a mean-field microkinetic model on r²SCAN+rVV10//rev-vdW-DF2 (worse than guessing on published processes) gives thermal ALD of Mo on Mo(321) from MoO2I2, then N2H4 (doses: 10 Pa for 2 s then 100 Pa for 10 s, with 5 s purges) (remark: this model missed its lab check; every site acts as a step edge in the model; saturation is unsure, as dense layers rebuild the surface; no growth of Mo, with solid MoO2 favoured; that may be false, as this functional puts deposition too far uphill; the precursor alone deposits more if its residues can form a compound) a net areal density of Mo atoms added per cycle at 300 °C of 0.00 atoms/nm².
PBEsol at r²SCAN's lattice predicts that the O-S pair (O_i–S_O) in low quartz (SiO2) (charge 0, C1 symmetry, local vibrational mode: the only one, mainly a stretch of Si-O, in a phonon gap) (remark: its lab check passed, but had no case like this) has a harmonic vibrational frequency of 926 1/cm.
r²SCAN ΔSCF gives La-site Sn in A-type La2O3 (charge +1, on the O site with 4 La at 2.37 to 2.45 Å, atom: O with 1 Sn at 2.19 Å and 4 La at 2.61 to 2.86 Å, 2.2 Å from the defect) (remark: such values missed their lab check) an O 1s core-level shift relative to the same site in the perfect crystal of 0.54 eV, an O 1s BE shift referenced to the mean over O sites in the pristine host of 0.28 eV, an O 1s initial-state CLS vs. the equivalent site in defect-free bulk of 0.47 eV and a final-state term of the O 1s CLS (referenced to the equivalent site in the defect-free bulk) of 0.07 eV.
ωB97M-V/C-PCM//B3LYP-D4 gives aqueous-phase oxidation of the germanium–hydrogen bond of GeH(GeH3)2-H, a cluster representing germanium, by peroxyacetic acid (3 further explicit waters, etchant at 1 mol/L, one-step oxidation) (remark: this method missed its lab check; the change with temperature is unreliable; B3LYP-D4 and ωB97M-V disagree, so the saddle may be misplaced; probably too high, as this functional overestimates saddles with a long O-O bond; ωB97M-V's barriers for Ge and SiGe are far above those from measured etch rates) a log10 of the pseudo-first-order Eyring rate constant per bond in s⁻¹ at 80 °C and 1 mol/L etchant of -9.6.
r²SCAN with spin–orbit coupling predicts that Be2 Ta3 [P4/mbm] (r2SCAN structure) has a ⟨vF⟩ of 4.13 ×10⁵ m/s.
r2SCAN gives the C-C pair (C_O–C_O) in monoclinic ZrO2 [P21/c] (charge 0, at a 4-fold site of O and a 3-fold site of O, C1 symmetry) a C–C bond length at the defect of 1.370 Å and a total spin moment m_spin of 0 Bohr magnetons.
ωB97M-V//ωB97X-D3(BJ) predicts that NbI(g) + e⁻ → Nb(g) + I⁻(g) (remark: not checked against measurements) has a thermodynamic threshold (T = 0 K) of 0.18 eV.
transition-state theory on rev-vdW-DF2//r²SCAN+rVV10 predicts that the reaction MoOF5* + H2 → MoHF5(OH)* on amorphous TiO2 with 4.1 OH per nm², carrying the product of O-H* + MoF6 → O-MoF5* + HF (with that O pulled off the surface in the product's settled form) (1.46 nm² cell, gas at 10 Pa) (remark: not checked against measurements; one patch of a glass that a learned potential made; the precursor's own reaction is doubtful; the product can fall back, so it assumes a further step that takes 1 s; the reference surface relaxed to a lower form; with estimated vibrations) has a log10 of net reaction events per site per second at 150 °C, disregarding competing reactions of -24.1, a log10 of net reaction events per site per second at 250 °C, disregarding competing reactions of -21.6, a log10 of net reaction events per site per second at 350 °C, disregarding competing reactions of -20.0 and a log10 of net reaction events per site per second at 450 °C, disregarding competing reactions of -18.8.
HSE06 gives Si-site Al in zircon-type HfSiO4 (charge +1, spin 1, about C2 symmetry, nucleus: O with 1 Al at 1.79 Å and 2 Hf at 2.19 to 2.36 Å, with the most spin, mean of 2 alike) (remark: a lower, rearranged state exists) a smallest-magnitude principal value of the ¹⁷O hyperfine tensor of 36.9 MHz, an intermediate-magnitude principal value of the ¹⁷O hyperfine tensor of 39.2 MHz, a principal component of A(¹⁷O) with the largest absolute value of -147 MHz and a core correction A1c to the ¹⁷O Fermi-contact hyperfine coupling of 52.7 MHz.
rev-vdW-DF2//r²SCAN+rVV10 predicts that the removal of one surface atom as MoCl5(g) on single-layer MoS2 after substitution of 5.7 S/nm² by Cl (1.40 nm² cell) (remark: not checked against measurements; a rebuilt layer, which a real surface needn't reach; an upper bound) has a minimum removal energy over the sites sampled, any ligands coming from the surface of 11.13 eV.
LAK on r²SCAN geometries predicts that a Ga atom (bonded to 5 O; to 4 O without the defect; 3.95 Å from the defect) at interstitial H (charge -1; as a hydroxyl; nearest metals Ga at 2.3 Å, In at 2.4 Å, Ga at 2.6 Å, Zn at 2.6 Å and In at 2.6 Å) in a-InGaZnO (In:Ga:Zn = 1:2:1) (remark: such values missed their lab check; a learned potential made the glass; metals trap two of the electrons, and in HSE06 such forms are almost never as stable as charge +1; includes a lasting rearrangement of the glass) has a C_Q(⁷¹Ga) of -20.4 MHz.
r2SCAN gives C on As's site next to C on As's site in CuAu-I ordered InGaAs2 [P-4m2] (In and Ga in alternate (001) planes (the real alloy is mostly random), charge +2) (remark: such values missed their lab check, which had only other elements; one k-point can split like atoms by about 0.3 eV) an In 3d initial-state CLS (binding-energy scale, perfect-crystal reference) of one atom at a distance of 1.5 Å from the defect centre of 1.22 eV, an In 3d initial-state CLS (binding-energy scale, perfect-crystal reference) of one atom at a distance of 2.9 Å from the defect centre of 1.06 eV, a Ga 2p initial-state CLS (binding-energy scale, perfect-crystal reference) of one atom at a distance of 2.9 Å from the defect centre of 0.30 eV, an In 3d initial-state CLS (binding-energy scale, perfect-crystal reference) of one atom at a distance of 3.4 Å from the defect centre of 0.76 eV, a Ga 2p initial-state CLS (binding-energy scale, perfect-crystal reference) of one atom at a distance of 3.9 Å from the defect centre of 0.12 eV and a Ga 2p initial-state CLS (binding-energy scale, perfect-crystal reference) of one atom at a distance of 4.2 Å from the defect centre of 0.86 eV.